Computed values

Formula	Case	Method	Remark	Infrared intensity (per cell, summed over both in-plane directions) [km/mol]
α-cristobalite SiO2(101) with 4.9 single silanols per nm²	band of the Si-O stretch of O bonded to Hf and Si (mixed with the Hf-O stretch of O bonded to Hf and Si; one mode per cell) at the reacting site after the step Hf-O-H* + ZrCl4 → Hf-O-ZrCl3* + HCl (earlier: HfCl4 binds at O-H and loses Cl as HCl, then H2O replaces the grafted group's Cl with OH, releasing HCl (three times)), 1.6 nm² cell	DFT-PBEsol	not checked against measurements; the product may have lower forms; rough, from few k-points	230